Computed values

[PBEsol ΔSCF on r2SCAN geometries] wurtzite gallium nitride [P63mc], lithium incorporated on the gallium sublattice complexed with tin incorporated on the gallium sublattice, charge -1, atom: Li with 4 N at 2.00 to 2.05 Å, part of the defect (remark: such values missed their lab check, which had only other elements): Li 1s XPS chemical shift vs. Li on the Ga site (q = -2) = 0.41 eV